Simulation summary

C8 Nb3 Si5 (P3m1, #156), at 3 GPa | DFT (r2SCAN) | D(E) averaged from about 0.4 eV below to about 0.4 eV above E$_F$ 0.329 states/eV per atom